Simulation summary

an As-vacancy defect near the Al₂O₃–In₀.₅Ga₀.₅As(001) (cation-terminated) interface (distance into In₀.₅Ga₀.₅As from interface 1: 7.9 Å (upper cation-terminated (001) face of In₀.₅Ga₀.₅As, Al₂O₃ overlayer)) was studied in DFT-HSE06 (remark: one site in one model; one charge is only metastable; the defect moves or rebonds away from this site; this method missed its lab check), where its thermodynamic charge transition level ε(-1/-3) referenced to the In₀.₅Ga₀.₅As valence band maximum equals 1.07 eV and its thermodynamic charge transition level ε(-2/-3) referenced to the In₀.₅Ga₀.₅As valence band maximum equals 0.98 eV.
Within TASK, a near-interface V_As in a pseudomorphic In₀.₅Ga₀.₅As/InP(001) heterostructure (in the In₀.₅Ga₀.₅As, 3.7 Å away from interface 1, site bonded to 2 gallium and 2 indium atoms) (remark: one site in one model; not converged with the cell's size; the same calculation in HSE06 missed its lab check) is found to have a thermodynamic charge transition level ε(+1/-1) referenced to the In₀.₅Ga₀.₅As valence band maximum of 0.67 eV.